We ran DFT-r2SCAN on a free-standing 0.59 nm diameter [001] nanowire of W2N (I41/amd) (18 atoms per repeat, as W12N6) and found that its share of the bulk's bonds lost in the ideal cut (bonds of up to 2.53 Å) is 28 % and its share of undercoordinated atoms in the ideal cut is 89 %. When an H atom (of a hydroxyl; nearest O at 0.973 and 2.21 Å; its O has Zn at 2.10 Å (which has 4 O), In at 2.25 Å (5 O), In at 2.28 Å (6 O)) at interstitial H (charge -1; as a hydroxyl; nearest metals Zn at 2.3 Å, In at 2.6 Å, In at 2.6 Å, Zn at 2.9 Å and In at 3.0 Å) in amorphous phase of In-Ga-Zn-O with 4:1:1 cation stoichiometry is calculated with HSE06 on r²SCAN geometries (remark: such values missed their lab check, which had only other elements; a learned potential made the glass; it may ionize in a larger cell; metals trap two of the electrons, and in HSE06 such forms are almost never as stable as charge +1), the quadrupole coupling C_Q of ²H is 0.287 MHz and the field-gradient asymmetry η is 0.02. When substitutional Ta on the Al sublattice at the Σ5 (310)/[001] STGB in θ-CuAl2 (solute concentration at the boundary of 1 atom/0.91 nm²) is calculated with RPBE (remark: not checked against measurements), the Rice-Wang change in the work of separation per solute atom (negative if embrittling) (solute left where the cleavage finds it) is 0.50 eV. We ran rev-vdW-DF2 on the band of the Si-O stretch of OH bonded to Hf and Si (one mode per cell) at the reacting site after the step O-HfCl3* + MeOH → O-HfCl2(OMe)* + HCl (earlier: HfCl4 binds at O-H and loses Cl as HCl) on hydroxylated (101) face of α-cristobalite SiO2 with 4.9 OH nm⁻² present as single silanols (A_cell = 1.6 nm²) (remark: the product may have lower forms) and found that its mean length of the stretching bonds is 1.682 Å. When Hf(HBr)NBr2* → HfNBr2* + HBr* on Hf/N-terminated HfN(100) is calculated with r²SCAN+rVV10//rev-vdW-DF2 (remark: the same calculation in rev-vdW-DF2 missed its lab check; freeing the products takes more than this barrier; a reactant or product has no intact minimum), the activation barrier from the adsorbed reactant is 0.07 eV. We ran DFT (LDA) on a bilayer of α-In2Se3-type In2S3 (fourfold side up) on α-In2Se3-type In2S3 (fourfold side down) sliding from AbBcA BaCcB to AbBcA CbAaC stacking (at +4% biaxial strain, sites lettered from the bottom, anions in capitals) (remark: the same calculation in r2SCAN+rVV10 missed its lab check) and found that its width of a shear domain wall (Frenkel-Kontorova model) is 2.65 nm. When a Si adatom on Rh(100) is calculated with transition-state theory on PBEsol with r²SCAN+rVV10's prefactor (remark: the same calculation in r2SCAN+rVV10 missed its lab check on barriers), the rate per path of hopping in the easiest direction (25 °C) is 8.9e-11 s⁻¹, the rate per path of hopping in the easiest direction (100 °C) is 3.7e-06 s⁻¹, the rate per path of hopping in the easiest direction (250 °C) is 0.68 s⁻¹ and the rate per path of hopping in the easiest direction (400 °C) is 560 s⁻¹. We ran DFT-r2SCAN on an O atom (bonded to 1 In and 3 Zn; 2.39 Å from the defect) at an O vacancy holding one H (charge -1; as H on metal; the missing O was bonded to 2 In and 2 Zn; nearest metals In at 1.9 Å, Zn at 2.1 Å, Zn at 2.1 Å, In at 2.2 Å and Zn at 3.5 Å) in amorphous In-Zn oxide (In:Zn = 1:2) (remark: not checked against measurements; a learned potential made the glass; it may ionize in a larger cell; metals trap two of the electrons, and in HSE06 such forms are almost never as stable as charge +1; without the cell's charged background, about 0.2 eV higher per unit of positive charge; with the core hole its sign may differ) and found that its initial-state O 1s binding-energy shift (relative to its element's mean in the defect-free film) is -0.20 eV and its initial-state O 1s binding-energy shift (relative to the same atom without the defect) is 0.02 eV. When S trapped at a vacancy of Al in NbAl3 (I4/mmm) (the lowest of the inequivalent Al sites) is calculated with RPBE on rescaled r²SCAN geometries (remark: not checked against measurements), the log10 of the vacancies per host atom needed to trap half of the S (100 °C) is -53.1, the log10 of the vacancies per host atom needed to trap half of the S (400 °C) is -30.0 and the log10 of the vacancies per host atom needed to trap half of the S (800 °C) is -19.2. We ran PBE0-D3(BJ)//ωB97X-D3(BJ) on the reactant complex of the gas-phase oxidative addition Rh(hfac)(CO) + HCl → RhH(hfac)Cl(CO) (singlet; hfac: hexafluoroacetylacetonate) (remark: not checked against measurements) and found that its enthalpy at 298 K relative to the separated reactants is -87.3 kJ/mol. We ran r²SCAN+rVV10 on the band of the rock of CH3 bonded to Ga (the higher in wavenumber of 2 such; 2 modes per cell) at the reacting site before the step O-GaMe2* + H2O → O-GaMe(OH)* + CH4 (earlier: GaMe3 binds at O-H and loses Me as CH4) on amorphous InGaZnO4 surface with 6.9 OH groups per nm² (A_cell = 1.2 nm²) (remark: such values missed their lab check in r2SCAN+rVV10; one small patch, and a learned potential made the glass) and found that its harmonic wavenumber of the band's lowest mode is 751 cm-1, its harmonic wavenumber of the band's highest mode is 768 cm-1, its harmonic wavenumber (as seen by a field normal to the surface) is 766 cm-1 and its harmonic wavenumber (as seen by a field parallel to the surface) is 753 cm-1. When Br at a vacancy trap on the Si sublattice of TiSi2 (Cmcm) (most favorable of the nonequivalent Si sites, Br surrounded by 4 Ti and 8 Si atoms) is calculated with r²SCAN+rVV10 on rescaled r²SCAN geometries (remark: not checked against measurements; the lowest interstitial has a host atom off its site, which may take a high barrier to reach; includes the vacancy's move to another kind of site), the binding energy of interstitial Br to the vacancy (positive if they attract, without zero-point energy) is 5.10 eV and the binding energy of interstitial Br to the vacancy (positive if they attract, with zero-point energy from r2SCAN) is 5.10 eV. When substitutional copper on the zinc site in ordered Mg0.125Zn0.875Se (F-43m) (atomically ordered alloy, substitution at the 4b Wyckoff site, 4 neighbouring Se atoms, average site–Se distance 2.47 Å) is calculated with DFT-HSE06 (remark: this method missed its lab check on levels), the zero phonon line (electron capture at charge 0) is 1.70 eV, the relaxation energy (electron capture at charge 0) is 0.20 eV, the mean phonon energy (electron capture at charge 0) is 24 meV, the lower bound on the Huang Rhys factor (electron capture at charge 0) is 8.2, the classical barrier to nonradiative capture (electron capture at charge 0) is 2.87 eV and the emission peak if radiative (electron capture at charge 0) is 1.50 eV. We ran DD-r²SCAN on germanium hopping between interstitial positions in zinc-blende GaP (F-43m) (path: the lowest for long-range travel, charge 0) (remark: not checked against measurements) and found that its migration barrier is 0.98 eV. We ran PBEsol on HSE06 geometries on substitutional germanium on the yttrium site paired with a missing oxygen atom in cubic Y2O3 (Ia-3) (charge 0, spin 1/2, on the Y site with 6 O at a mean 2.28 Å, about C1 symmetry, nucleus: O with 3 Y at 2.14 to 2.23 Å, 3.0 Å from the atom with the most spin) (remark: this charge is never the stable one) and found that its isotropic ¹⁷O hyperfine coupling a is -24.6 MHz, its axial ¹⁷O hyperfine coupling b (A∥ = a + 2b) is -5.34 MHz, its quadrupole coupling eQVzz/h of ¹⁷O is -1.66 MHz and its net spin on the atom (in its Voronoi cell) is 0.049 electrons. We ran BEEF-vdW on rev-vdW-DF2 geometries on an ordered monolayer of the carboxylic acid C3H6O2 (R-COOH → RCOO* + ½ H2, R = ethyl) on bare Pt(111) surface (grafting density 5 molecules/nm², 1 per simulation cell) (remark: not checked against measurements) and found that its reaction energy per molecule (from the uncoated surface and the gas, negative if favourable) is -0.04 eV and its work function of the uncoated surface is 5.92 eV.